{"compound": "Si substituting for Ga near the SiO2/GaN interfaces on both polar faces", "system": "3.3 Å into the GaN from interface 1, the Ga face, (0001), of GaN against SiO2", "method": "TASK", "remark": "one site in one model; one charge is only metastable; the same calculation in HSE06 missed its lab check", "(0/-1) charge transition level above the VBM of GaN [eV]": 3.35}
{"compound": "O interstitial defect near the HfO2–GaN(0001) interface", "system": "1.0 Å into the amorphous HfO2 from interface 1, the Ga face, (0001), of GaN against HfO2, bonded to 2 Ga + 1 N at charge +2, bonded to 1 Ga + 2 Hf at charge -2", "method": "HISS", "remark": "one site in one model; a metastable level in HSE06; the defect moves or rebonds away from this site; its depth differs with its charge; the same calculation in HSE06 missed its lab check", "(+1/0) charge transition level above the VBM of GaN [eV]": 0.93}
{"compound": "O vacancy with 2 N in place of 2 O beside it near the interface of Al2SiO5 on GaN(0001)", "system": "0.8 Å into the amorphous Al2SiO5 from interface 1, the Ga face, (0001), of GaN against Al2SiO5", "method": "HSE06 hybrid DFT", "remark": "one site in one model; includes a wider rearrangement of the stack; its depth differs with its charge; this method missed its lab check", "(0/-1) charge transition level above the VBM of GaN [eV]": 2.76, "(-1/-2) charge transition level above the VBM of GaN [eV]": 2.81}
{"compound": "Ga3≡N• dangling bond near the Si3N4/polar GaN interfaces", "system": "1.0 Å into the GaN from interface 2, the N face, (000-1), of GaN against Si3N4", "method": "HISS", "remark": "one site in one model; a metastable level in HSE06; the defect moves or rebonds away from this site; a nearby site is lower; a lower state of another sort isn't counted; involves a charge at which the stack's own anions bond to each other; the same calculation in HSE06 failed its lab check on Si and SiC", "(+1/0) charge transition level above the VBM of GaN [eV]": 2.07}
{"compound": "an O vacancy near the interface of Al2O3 on GaN(0001)", "system": "1.1 Å into the amorphous Al2O3 from interface 2, the N face, (000-1), of GaN against Al2O3", "method": "r2SCAN meta-GGA", "remark": "one site in one model; the defect moves or rebonds away from this site; the same calculation in HSE06 missed its lab check", "(+1/0) charge transition level above the VBM of GaN [eV]": 0.77}
{"compound": "interstitial hydrogen close to the interface between pseudomorphic Al0.5Ga0.5N and GaN(0001)", "system": "2.4 Å into the Al0.5Ga0.5N from interface 1, the Ga face, (0001), of GaN against Al0.5Ga0.5N, bonded to 1 N at charge +1, bonded to 1 Al + 2 Ga at charge -1", "method": "HISS", "remark": "one site in one model; a metastable level in HSE06; the same calculation in HSE06 missed its lab check", "(0/-1) charge transition level above the VBM of GaN [eV]": 2.25}
{"compound": "V_Ga + H near the interface of Al0.25Ga0.75N strained to the in-plane lattice of GaN(0001)", "system": "4.2 Å into the Al0.25Ga0.75N from interface 1, the Ga face, (0001), of GaN against Al0.25Ga0.75N", "method": "r2SCAN meta-GGA", "remark": "one site in one model; a broken-symmetry spin state; the same calculation in HSE06 missed its lab check", "(+1/0) charge transition level above the VBM of GaN [eV]": 0.06}